Calculations on a 4-atom Ti cluster on CH<sub>3</sub>-terminated Si(111), with one CH<sub>3</sub> per top-layer Si atom (lowest form found, unreacted with the surface) with rev-vdW-DF2 (remark: the same calculation in r2SCAN+rVV10 missed its lab check; an atom lies within the surface; includes the cost of raising sunken adatoms to the surface; a much lower form may have been missed; rests on an intact structure that is metastable against reacting with the surface) yield an E<sub>b</sub>/n relative to isolated adatoms (positive = attractive) of 0.21 eV and a dissociation energy for loss of one atom as an isolated adatom of 1.50 eV. Calculations on Fe6 cluster adsorbed on the bare TiN(111) surface with Ti termination (lowest form found, unreacted with the surface) with RPBE (remark: the same calculation in r2SCAN+rVV10 missed its lab check; the slab's magnetism may be an artefact; its magnetic state differs between methods) yield an E<sub>b</sub>/n relative to isolated adatoms (positive = attractive) of 0.33 eV, a dissociation energy for loss of one atom as an isolated adatom of 0.45 eV, a per-atom energy with the bulk metal as zero of 0.31 eV, an average binding energy per atom of the supported cluster, free-atom reference (positive = bound) of 3.96 eV, an E_4 + E_2 − E<sub>N</sub> (adsorbed clusters, N the total number of atoms) of 0.65 eV and an E_3 + E_3 − E<sub>N</sub> (adsorbed clusters, N the total number of atoms) of 0.53 eV. Calculations on a 6-atom Pt cluster on a free monolayer of MoS2, with one top S in 16 missing (lowest form found, unreacted with the surface) with r2SCAN+rVV10 (remark: this method missed its lab check; each separated part has a vacancy of its own) yield an E<sub>b</sub>/n relative to isolated adatoms (positive = attractive) of -1.12 eV, a dissociation energy for loss of one atom as an isolated adatom of -1.03 eV, an E_4 + E_2 − E<sub>N</sub> (adsorbed clusters, N the total number of atoms) of 0.25 eV and an E_3 + E_3 − E<sub>N</sub> (adsorbed clusters, N the total number of atoms) of 0.31 eV.